DFT results

| Compound | System | Method | Remark | Result |
|---|---|---|---|---|
| amorphous In-Ga-Zn oxide (In:Ga:Zn = 10:1:1) | O atom (of a hydroxyl; neighbours In at 2.10 Å (which has 6 O), In at 2.26 Å (6 O), In at 2.32 Å (5 O); H at 0.975 Å; 0.98 Å from the defect) at two interstitial H from a split H2 (charge 0; as one H on metal and a hydroxyl; the metals nearest to either H are In at 1.9 Å, In at 2.0 Å, In at 2.5 Å, In at 2.6 Å and In at 2.7 Å) | HSE06 on r2SCAN geometries | such values missed their lab check; a learned potential made the glass | oxygen-17 quadrupolar coupling C_Q -5.43 MHz; asymmetry parameter η of the electric field gradient tensor 0.10 |
| non-crystalline In–Ga–Zn oxide with [In]:[Ga]:[Zn] = 3:1:1 | O atom (bonded to 2 In and 1 Ga; 3.56 Å from the defect) at an O vacancy (charge 0; the missing O was bonded to 3 In and 1 Zn; nearest metals In at 1.8 Å, In at 2.1 Å, Zn at 2.4 Å, In at 2.4 Å and Ga at 2.9 Å) | HSE06 on r2SCAN geometries | such values missed their lab check; a learned potential made the glass | oxygen-17 quadrupolar coupling C_Q 5.81 MHz |
| non-crystalline In–Ga–Zn oxide with [In]:[Ga]:[Zn] = 4:1:1 | O atom (bonded to 4 In; to 3 In without the defect; 3.82 Å from the defect) at interstitial H (charge +1; as a hydroxyl; nearest metals Ga at 2.3 Å, Ga at 2.6 Å, In at 2.7 Å, Zn at 3.2 Å and In at 3.2 Å) | LAK on r2SCAN geometries | such values missed their lab check; a learned potential made the glass | oxygen-17 quadrupolar coupling C_Q 2.60 MHz |
| amorphous In-Ga-O with In:Ga = 1:2 | O atom (bonded to 3 Ga at 1.86 to 1.95 Å), defect-free, quenched sample 4 | HSE06 on r2SCAN geometries | such values missed their lab check; a learned potential made the glass | oxygen-17 quadrupolar coupling C_Q 3.99 MHz |
| amorphous Ga-Zn oxide (Ga:Zn = 5:1) | O atom (bonded to 3 Ga at 1.85 to 1.95 Å) (the lower in coupling of 2 such), defect-free, quenched sample 8 | HSE06 on r2SCAN geometries | such values missed their lab check; a learned potential made the glass | oxygen-17 quadrupolar coupling C_Q 5.28 MHz |
| InGaZnO₄ with an amorphous structure | O atom (neighbours Zn at 2.01 Å (which has 4 O), In at 2.12 Å (5 O), In at 2.15 Å (5 O), Ga at 2.19 Å (4 O); 3.83 Å from the defect) at an O vacancy holding one H (charge -1; as H on metal; the missing O was bonded to 2 In and 1 Zn; nearest metals In at 1.8 Å, In at 1.9 Å, Zn at 2.2 Å, Ga at 2.8 Å and Ga at 3.0 Å) | LAK on r2SCAN geometries | such values missed their lab check; a learned potential made the glass; the structure isn't a minimum in HSE06; it may ionize in a larger cell; metals trap two of the electrons, and in HSE06 such forms are almost never as stable as charge +1 | oxygen-17 quadrupolar coupling C_Q 2.52 MHz; asymmetry parameter η of the electric field gradient tensor 0.24 |
| non-crystalline In–Ga–Zn oxide with [In]:[Ga]:[Zn] = 1:4:1 | O atom (bonded to 1 In, 2 Ga and 1 Zn at 1.84 to 2.27 Å), defect-free, quenched sample 5 | HSE06 on r2SCAN geometries | such values missed their lab check; a learned potential made the glass | oxygen-17 quadrupolar coupling C_Q -2.92 MHz |
| amorphous Ga-Zn-O with Ga:Zn = 1:2 | O atom (bonded to 2 Ga and 2 Zn; to 2 Ga and 1 Zn without the defect; 2.85 Å from the defect) at an O vacancy (charge 0; the missing O was bonded to 1 Ga and 3 Zn; nearest metals Zn at 1.6 Å, Zn at 1.7 Å, Ga at 1.8 Å, Zn at 2.3 Å and Zn at 3.5 Å) | LAK on r2SCAN geometries | such values missed their lab check; a learned potential made the glass | oxygen-17 quadrupolar coupling C_Q 3.50 MHz |
| amorphous In-Ga-O with In:Ga = 3:1 | O atom (bonded to 3 In and 1 Ga at 2.04 to 2.21 Å), defect-free, quenched sample 6 | HSE06 on r2SCAN geometries | such values missed their lab check; a learned potential made the glass | oxygen-17 quadrupolar coupling C_Q 1.94 MHz |
| amorphous Ga-Zn oxide (Ga:Zn = 2:1) | O atom (bonded to 2 Ga and 1 Zn at 1.82 to 1.95 Å), defect-free, quenched sample 3 | r2SCAN | such values missed their lab check; a learned potential made the glass | oxygen-17 quadrupolar coupling C_Q 4.90 MHz; asymmetry parameter η of the electric field gradient tensor 0.48 |
| amorphous In-Ga-O with In:Ga = 1:1 | O atom (bonded to 2 In and 1 Ga; 3.66 Å from the defect) at an O vacancy (charge +2; the missing O was bonded to 1 In and 2 Ga; nearest metals Ga at 2.2 Å, Ga at 2.3 Å, In at 2.5 Å, Ga at 2.8 Å and Ga at 3.6 Å) | HSE06 on r2SCAN geometries | such values missed their lab check; a learned potential made the glass | oxygen-17 quadrupolar coupling C_Q 5.00 MHz |
| non-crystalline In–Ga–Zn oxide with [In]:[Ga]:[Zn] = 1:1:2 | O atom (bonded to 1 In and 3 Zn; 3.13 Å from the defect) at interstitial H (charge -1; as a hydroxyl; nearest metals Zn at 2.5 Å, Zn at 2.6 Å, Zn at 2.6 Å, Zn at 2.6 Å and In at 2.7 Å) | LAK on r2SCAN geometries | such values missed their lab check; a learned potential made the glass; it may ionize in a larger cell; metals trap two of the electrons, and in HSE06 such forms are almost never as stable as charge +1; includes a lasting rearrangement of the glass | oxygen-17 quadrupolar coupling C_Q 2.53 MHz |
| amorphous In-Ga-O with In:Ga = 2:1 | O atom (bonded to 2 In and 1 Ga at 1.87 to 2.07 Å), defect-free, quenched sample 8 | r2SCAN | such values missed their lab check; a learned potential made the glass | oxygen-17 quadrupolar coupling C_Q 3.96 MHz; asymmetry parameter η of the electric field gradient tensor 0.33 |
| non-crystalline In–Ga–Zn oxide with [In]:[Ga]:[Zn] = 3:2:1 | O atom (bonded to 2 In and 1 Ga at 1.85 to 2.17 Å), defect-free, quenched sample 6 | r2SCAN | such values missed their lab check; a learned potential made the glass | oxygen-17 quadrupolar coupling C_Q 5.03 MHz; asymmetry parameter η of the electric field gradient tensor 0.55 |
| amorphous Ga-Zn-O with Ga:Zn = 1:1 | O atom (bonded to 1 Ga and 2 Zn; 3.22 Å from the defect) at an O vacancy (charge +2; the missing O was bonded to 2 Ga and 1 Zn; nearest metals Zn at 1.5 Å, Ga at 2.1 Å, Ga at 2.9 Å, Zn at 3.1 Å and Ga at 3.3 Å) | HSE06 on r2SCAN geometries | such values missed their lab check; a learned potential made the glass; includes a lasting rearrangement of the glass | oxygen-17 quadrupolar coupling C_Q 5.08 MHz |
| amorphous In-Ga-Zn oxide (In:Ga:Zn = 2:1:3) | O atom (bonded to 1 In, 1 Ga and 1 Zn; 3.25 Å from the defect) at interstitial H (charge -1; as a hydroxyl; nearest metals Zn at 2.5 Å, Zn at 2.6 Å, In at 2.8 Å, Ga at 3.0 Å and In at 3.2 Å) | LAK on r2SCAN geometries | such values missed their lab check; a learned potential made the glass; it may ionize in a larger cell; metals trap two of the electrons, and in HSE06 such forms are almost never as stable as charge +1; includes a lasting rearrangement of the glass | oxygen-17 quadrupolar coupling C_Q 4.74 MHz |
| amorphous In-Zn-O with In:Zn = 2:1 | O atom (bonded to 2 In and 1 Zn; 2.61 Å from the defect) at an O vacancy with one H 3.8 Å away (charge -1; as H on metal; the missing O was bonded to 3 In and 1 Zn; the metals nearest to the vacant site are Zn at 1.8 Å, In at 1.8 Å, In at 2.2 Å, Zn at 2.9 Å and In at 3.2 Å) | r2SCAN | such values missed their lab check; a learned potential made the glass; it may ionize in a larger cell; metals trap two of the electrons, and in HSE06 such forms are almost never as stable as charge +1 | oxygen-17 quadrupolar coupling C_Q 3.72 MHz; asymmetry parameter η of the electric field gradient tensor 0.19 |
| amorphous In-Zn-O with In:Zn = 1:3 | O atom (bonded to 3 Zn; to 4 Zn without the defect; 2.17 Å from the defect) at an O vacancy (charge +2; the missing O was bonded to 4 Zn; nearest metals Zn at 1.9 Å, Zn at 2.1 Å, Zn at 2.4 Å, Zn at 2.9 Å and Zn at 2.9 Å) | LAK on r2SCAN geometries | such values missed their lab check; a learned potential made the glass | oxygen-17 quadrupolar coupling C_Q 3.37 MHz |
| amorphous In-Zn-O with In:Zn = 1:1 | O atom (bonded to 2 In and 2 Zn; 3.25 Å from the defect) at an O vacancy (charge +2; the missing O was bonded to 1 In and 2 Zn; nearest metals Zn at 2.0 Å, In at 2.1 Å, Zn at 2.4 Å, Zn at 3.4 Å and Zn at 3.4 Å) | LAK on r2SCAN geometries | such values missed their lab check; a learned potential made the glass; includes a lasting rearrangement of the glass | oxygen-17 quadrupolar coupling C_Q 0.87 MHz |
| non-crystalline In–Ga–Zn oxide with [In]:[Ga]:[Zn] = 2:1:2 | O atom (bonded to 2 In and 2 Zn; to 2 In and 1 Zn without the defect; 2.98 Å from the defect) at an O vacancy with one H 3.2 Å away (charge -1; as H on metal; the missing O was bonded to 1 In, 1 Ga and 2 Zn; the metals nearest to the vacant site are Ga at 1.5 Å, In at 1.9 Å, Zn at 2.2 Å, In at 3.0 Å and In at 3.6 Å) | HSE06 on r2SCAN geometries | such values missed their lab check; a learned potential made the glass; metals trap two of the electrons, and in HSE06 such forms are almost never as stable as charge +1 | oxygen-17 quadrupolar coupling C_Q -2.74 MHz |
| amorphous In-Zn oxide (In:Zn = 1:2) | O atom (of a hydroxyl; neighbours Zn at 2.01 Å (which has 5 O), In at 2.16 Å (6 O); H at 0.971 Å; 0.97 Å from the defect) at interstitial H (charge -1; as a hydroxyl; nearest metals Zn at 2.2 Å, In at 2.5 Å, Zn at 2.5 Å, Zn at 2.6 Å and Zn at 2.7 Å) | LAK on r2SCAN geometries | such values missed their lab check; a learned potential made the glass; it may ionize in a larger cell; metals trap two of the electrons, and in HSE06 such forms are almost never as stable as charge +1; includes a lasting rearrangement of the glass | oxygen-17 quadrupolar coupling C_Q -6.44 MHz; asymmetry parameter η of the electric field gradient tensor 0.46 |
| non-crystalline In–Ga–Zn oxide with [In]:[Ga]:[Zn] = 1:3:2 | O atom (bonded to 2 In and 2 Ga; 4.00 Å from the defect) at interstitial H (charge -1; as a hydroxyl; nearest metals Zn at 2.6 Å, Zn at 2.7 Å, Ga at 2.7 Å, In at 2.8 Å and Ga at 2.9 Å) | HSE06 on r2SCAN geometries | such values missed their lab check; a learned potential made the glass; metals trap two of the electrons, and in HSE06 such forms are almost never as stable as charge +1 | oxygen-17 quadrupolar coupling C_Q -2.94 MHz |
| amorphous In-Ga-Zn oxide (In:Ga:Zn = 1:1:4) | O atom (bonded to 1 Ga and 3 Zn; 3.29 Å from the defect) at interstitial H (charge +1; as a hydroxyl; nearest metals Zn at 2.3 Å, Ga at 2.6 Å, Ga at 2.7 Å, In at 2.9 Å and Zn at 2.9 Å) | LAK on r2SCAN geometries | such values missed their lab check; a learned potential made the glass | oxygen-17 quadrupolar coupling C_Q -2.94 MHz |
| amorphous In-Ga-Zn oxide (In:Ga:Zn = 1:3:6) | O atom (bonded to 2 Ga and 1 Zn; to 2 Ga and 2 Zn without the defect; 2.92 Å from the defect) at an O vacancy with one H 3.7 Å away (charge -1; as H on metal; the missing O was bonded to 1 Ga and 3 Zn; the metals nearest to the vacant site are Ga at 1.3 Å, Ga at 1.7 Å, Zn at 2.3 Å, Zn at 3.3 Å and Zn at 3.4 Å) | HSE06 on r2SCAN geometries | such values missed their lab check; a learned potential made the glass; metals trap two of the electrons, and in HSE06 such forms are almost never as stable as charge +1 | oxygen-17 quadrupolar coupling C_Q 5.19 MHz |
| non-crystalline In–Ga–Zn oxide with [In]:[Ga]:[Zn] = 1:2:1 | O atom (bonded to 1 In, 1 Ga and 1 Zn; 2.76 Å from the defect) at interstitial H (charge -1; as H on metal; nearest metals Zn at 1.6 Å, Ga at 1.9 Å, Ga at 3.0 Å, Ga at 3.1 Å and Ga at 3.2 Å) | r2SCAN | such values missed their lab check; a learned potential made the glass; usually not the lowest form at this charge | oxygen-17 quadrupolar coupling C_Q 5.48 MHz; asymmetry parameter η of the electric field gradient tensor 0.24 |
| amorphous In-Zn-O with In:Zn = 5:1 | O atom (bonded to 2 In and 2 Zn; 3.19 Å from the defect) at an O vacancy (charge +2; the missing O was bonded to 2 In and 1 Zn; nearest metals Zn at 2.3 Å, In at 2.3 Å, In at 2.5 Å, Zn at 3.0 Å and Zn at 3.1 Å) | HSE06 on r2SCAN geometries | such values missed their lab check; a learned potential made the glass | oxygen-17 quadrupolar coupling C_Q 3.27 MHz |
| non-crystalline In–Ga–Zn oxide with [In]:[Ga]:[Zn] = 3:1:2 | O atom (bonded to 1 In and 3 Zn; 3.14 Å from the defect) at an O vacancy holding one H (charge -1; as H on metal; the missing O was bonded to 1 In and 2 Zn; nearest metals Zn at 1.8 Å, In at 1.9 Å, Zn at 1.9 Å, In at 3.1 Å and Ga at 3.5 Å) | HSE06 on r2SCAN geometries | such values missed their lab check; a learned potential made the glass; it may ionize in a larger cell; metals trap two of the electrons, and in HSE06 such forms are almost never as stable as charge +1; the sign means little, as η is near 1 | oxygen-17 quadrupolar coupling C_Q -2.86 MHz |
| non-crystalline In–Ga–Zn oxide with [In]:[Ga]:[Zn] = 5:1:6 | O atom (bonded to 4 Zn; 2.78 Å from the defect) at an O vacancy holding two H (charge 0; as two H on metals; the missing O was bonded to 1 In and 2 Zn; nearest metals Zn at 1.9 Å, In at 2.1 Å, Zn at 2.1 Å, Zn at 2.8 Å and Zn at 3.0 Å) | LAK on r2SCAN geometries | such values missed their lab check; a learned potential made the glass; includes a lasting rearrangement of the glass | oxygen-17 quadrupolar coupling C_Q -1.99 MHz |
| amorphous In-Zn-O with In:Zn = 1:5 | O atom (bonded to 1 In and 2 Zn; 3.64 Å from the defect) at interstitial H (charge -1; as a hydroxyl; nearest metals Zn at 2.4 Å, Zn at 2.5 Å, Zn at 2.7 Å, Zn at 2.8 Å and In at 2.8 Å) | LAK on r2SCAN geometries | such values missed their lab check; a learned potential made the glass; it may ionize in a larger cell; metals trap two of the electrons, and in HSE06 such forms are almost never as stable as charge +1; includes a lasting rearrangement of the glass; the sign means little, as η is near 1 | oxygen-17 quadrupolar coupling C_Q -3.05 MHz |
| non-crystalline In–Ga–Zn oxide with [In]:[Ga]:[Zn] = 2:3:1 | O atom (bonded to 3 In and 1 Zn; 3.41 Å from the defect) at an O vacancy with one H 2.0 Å away (charge -1; as H on metal; the missing O was bonded to 1 In and 2 Ga; the metals nearest to the vacant site are In at 1.5 Å, Ga at 2.0 Å, Ga at 2.6 Å, Zn at 3.3 Å and Ga at 3.4 Å) | LAK on r2SCAN geometries | such values missed their lab check; a learned potential made the glass; it may ionize in a larger cell; metals trap two of the electrons, and in HSE06 such forms are almost never as stable as charge +1 | oxygen-17 quadrupolar coupling C_Q 2.12 MHz |
| amorphous In-Ga-O with In:Ga = 1:5 | O atom (bonded to 3 Ga; 3.32 Å from the defect) at an O vacancy (charge 0; the missing O was bonded to 4 Ga; nearest metals Ga at 1.5 Å, Ga at 2.0 Å, Ga at 2.3 Å, Ga at 2.4 Å and Ga at 3.3 Å) | HSE06 on r2SCAN geometries | such values missed their lab check; a learned potential made the glass; the sign means little, as η is near 1 | oxygen-17 quadrupolar coupling C_Q 5.40 MHz |
| amorphous Ga-Zn-O with Ga:Zn = 1:5 | O atom (bonded to 2 Ga and 1 Zn; 3.37 Å from the defect) at interstitial H (charge +1; as a hydroxyl; nearest metals Zn at 2.4 Å, Zn at 2.6 Å, Zn at 3.1 Å, Ga at 3.1 Å and Zn at 3.1 Å) | HSE06 on r2SCAN geometries | such values missed their lab check; a learned potential made the glass | oxygen-17 quadrupolar coupling C_Q 5.49 MHz |